- MgO6Sn2Zn (Pm), superlattice with a 1 + 1 repeat: DFT-PBEsol average distance d_avg from Zn to the 5 nearest atoms 2.050 Å, average distance d_avg from Mg to the 5 nearest atoms 2.036 Å